DFT results

With DFT-r2SCAN, we obtain for potassium at the lanthanum position in LaCaSe₂ [P4/mmm] (25% K-doped) a DOS near E_F (about ±0.4 eV) of 0.290 states/eV per atom.